Within r2SCAN+U, Ag1 Cu1 F6 Ni1 [Pc, #7] is found to have a formation enthalpy of -1.8 eV atom⁻¹.

Within r2SCAN+rVV10, Ba3 Ca2 Cl9 [I-4m2, #119] is found to have an average volume per atom of 31 Å³ per atom.

Within r2SCAN+rVV10, Ag1 Cs1 F5 [Ima2, #46] (remark: the magnetic order is undecided) is found to have a magnetic moment per atom of 0.1 μ_B/atom.

CaMnO3 [Fddd] was studied in r2SCAN+U, where its crystallographic density D_x equals 3.98 g/cc and its energy above the convex hull of competing phases equals 177 meV atom⁻¹.

Within r2SCAN, Ga2 Mg1 S4 [I-4, #82] is found to have a crystallographic density D_x of 3.12 g/cc, an energy above the convex hull of competing phases of 6 meV atom⁻¹ and a cohesive energy (E_coh) of 3.82 eV atom⁻¹.

Within r2SCAN+rVV10, Rb2 S2 [Immm, #71] is found to have a magnetic moment per atom of 0.0 μ_B/atom.

PbCuI3 [R-3] was studied in r2SCAN+rVV10, where its bulk modulus equals 17 GPa.

Ca1 Se2 Sn1 [R-3m, #166] was studied in DD-RSH-CAM with spin-orbit coupling, where its calculated DD-RSH-CAM minimum direct gap minus fundamental gap equals 0.00 eV.

V3B2 [P4/mbm] was studied in r2SCAN, where its formation enthalpy equals -0.8 eV atom⁻¹. Measurements on V3B2 (P4/mbm) find a formation enthalpy of -303.76 kJ/mol (298 K).

Fe1 Nd1 O5 Ra2 [P2_1/c, #14] was studied in r2SCAN+U, where its energy cost of O2 loss equals 7.01 eV per molecule.

Within r2SCAN, Cs1 Fe2 Na1 O4 [C222_1, #20] is found to have a formation enthalpy of -1.7 eV atom⁻¹.

Within r2SCAN+rVV10, Ho1 In1 S3 [R32, #155] is found to have a crystallographic density D_x of 5.33 g/cc.

Li4TiS4 [P42/nmc] was studied in r2SCAN+rVV10, where its average volume per atom equals 20 Å³ per atom.

Within r2SCAN, Hf1 Ir2 Mn1 [Pmmm, #47] is found to have an average volume per atom of 16 Å³ per atom.

Within PBE, Bi1 Mn3 Rh4 [R-3m, #166] is found to have a crystallographic density D_x of 10.56 g/cc, an energy above the convex hull of competing phases of 114 meV atom⁻¹, a cohesive energy (E_coh) of 4.75 eV atom⁻¹ and a density of states at the Fermi level of 0.35 per eV per atom.

Co3 Fe2 [Pnma, #62] was studied in PBE, where its formation enthalpy equals 0.0 eV atom⁻¹.